## Ag1 Ba4 Mg3(110) surface (P4/mmm), 14.8 Å slab
HISS results
remark: doubtful: it includes the strain energy of another functional's geometry
surface energy: 0.42 J/m2

## C3 Ta2 Ti2(001) surface (C2/m), 10.4 Å slab
r2SCAN+SOC results
surface energy: 2.38 J/m2

## ordered TlBr0.8I0.2(110) surface (I4/mmm), 13.3 Å slab
PET-MAD-S 1.6 (machine-learned potential) results
surface energy: 0.07 J/m2

## Be1 S2 Zn1(010) surface (Cm), 7.2 Å slab
r²SCAN results
surface energy: 0.56 J/m2

## Fe4 Hf5 Nb1(101) surface (P4/mmm), 9.2 Å slab
GGA-PBEsol results
remark: doubtful
surface energy: 2.81 J/m2

## Ag4 Cu1(110) surface (P4/mmm), 8.1 Å slab
r²SCAN results
surface energy: 1.07 J/m2

## Ag1 Ba1 Mg1(001) surface (Pnma), 13.5 Å slab
HSE results
remark: doubtful: it includes the strain energy of another functional's geometry
surface energy: 0.52 J/m2

## Ba1 O1(10-10) surface (P63/mmc), 3.9 Å slab
GGA-PBEsol results
surface energy: 0.39 J/m2

## In2 Pt1 Sc1(001) surface (Cmcm), 3.8 Å slab
HSEsol results
remark: doubtful: it includes the strain energy of another functional's geometry
surface energy: 1.53 J/m2

## Ag4 Al1(110) surface (I4/m), 4.5 Å slab
LDA results
surface energy: 1.60 J/m2

## Ru2 Ta3 W1(001) surface (Imma), 20.1 Å slab
r2SCAN+D3(BJ)-ATM results
surface energy: 3.23 J/m2

## Al2Cu (P21/m), (010) surface, 8.4 Å film
BEEF-vdW results
remark: doubtful: it includes the strain energy of another functional's geometry
surface energy: 1.06 J/m2

## Cl4 Cs2 Mg1(100) surface (I4/mmm), 12.6 Å slab
LDA results
remark: doubtful: it includes the strain energy of another functional's geometry
surface energy: 0.28 J/m2

## Co4 Cu1(101) surface (I4/m), 8.9 Å slab
GAM results
remark: doubtful: it includes the strain energy of another functional's geometry
surface energy: 2.68 J/m2

## Al4 Cu5(110) surface (I4/mmm), 16.7 Å slab
HSE results
remark: doubtful: it includes the strain energy of another functional's geometry
surface energy: 1.42 J/m2

## Mg4Ag3Sn (R-3m), (11-20) surface, 11.8 Å film
LDA results
remark: doubtful: it includes the strain energy of another functional's geometry
surface energy: 0.97 J/m2